- rock salt RbF, structure relaxed at the r²SCAN level: HSE06 hybrid DFT (remark: on the structure from r²SCAN) optical dielectric constant 1.99; vs measured: electronic permittivity = 1.96 (square of refractive index)
- perovskite NdScO3: BLYP optical dielectric constant 4.79